Bi2Si3O9 (space group #176) by r2SCAN meta-GGA → cell volume per atom 13.8 A^3/atom